Computed values

Formula, Case, Theory, Remark, Result
SiMe3Cl adsorbed on amorphous Al2O3 with 7.2 F per nm², "not dissociated, surface concentration 0.90E14 cm-2", HSE06-D3//r2SCAN+rVV10, "not checked against measurements; one small patch, and a learned potential made the glass; the surface is metastable, as it has a lower form", adsorption energy (negative if bound) -1.08 eV
O adatom on amorphous HfO2 with 6.7 OH/nm², areal density of adsorbates: 0.84 nm⁻², rev-vdW-DF2//r2SCAN+rVV10, "not checked against measurements; one small patch, and a learned potential made the glass; a bond of the surface opens", adsorption energy (negative if bound) -2.89 eV; adsorption energy (against half a free O2 molecule) 0.19 eV
SiHMe3 adsorbed on a free monolayer of MoS2, "not dissociated, surface concentration 0.72E14 cm-2", ωB97M-V//r2SCAN+rVV10, not checked against measurements, adsorption energy (negative if bound) -0.40 eV
EtOH adsorbed on amorphous SiO2 with 4.1 Si-CH3 per nm², "coverage 0.69 per nm², intact", RPA@PBEsol//r2SCAN+rVV10, "not checked against measurements; one small patch, and a learned potential made the glass", adsorption energy (negative if bound) -0.34 eV